DFT results

O vacancy near the interface of HfO₂/SiO₂ on the (001) surface of Si, 2.6 Å into the amorphous SiO2 from interface 1, the upper (001) face of Si against SiO2, total charge 0, reaction: among the atoms of Si-Si + HF, a step that breaks F-H and forms Hf-O, O-Hf, Si-H and Si-F by r2SCAN+rVV10 (remark: one path at one site in one model; a more direct path may be much lower; not checked against measurements) → transition-state energy relative to the isolated neutral site and gas-phase HF 0.76 eV
gas-phase reaction WCl5(OiPr) → WCl5 + OiPr by r2SCAN-D4//PBE0-D3(BJ) (remark: not checked against measurements; spin-orbit coupling is treated only roughly) → bond dissociation enthalpy at 298 K 291.8 kJ/mol
amorphous In-Ga-Zn oxide (In:Ga:Zn = 1:3:2), Ga atom (bonded to 4 O; 3.30 Å from the defect) at an O vacancy holding one H (charge -1; as H on metal; the missing O was bonded to 3 Ga; nearest metals Ga at 1.4 Å, In at 2.1 Å, Zn at 2.4 Å, Ga at 3.3 Å and Ga at 3.4 Å) by DFT (r2SCAN) (remark: not checked against measurements; a learned potential made the glass; metals trap two of the electrons, and in HSE06 such forms are almost never as stable as charge +1; without the cell's charged background, about 0.2 eV higher per unit of positive charge; with the core hole its sign may differ) → Ga 1s binding energy shift in the initial-state approximation, relative to the Ga mean in the pristine film -0.15 eV, Ga 1s BE shift (initial state only, same atom, defective minus pristine) -0.09 eV
bare NiSi (010) substrate (Pnma axes, b < a, c), F atom (bonded to W, and to Si of the surface; F-W 2.13 Å, F-surface Si 1.83 Å) of intact adsorbed WF6, coverage 0.89 per nm² by r2SCAN+rVV10 (remark: the thin slab distorts; the surface is metastable, as it has a lower form; partly dissociated, with a bond stretched by over 18%; at best metastable, as a reacted form is lower) → z − z(top heavy atom of the adsorbate-free surface) 1.6 angstrom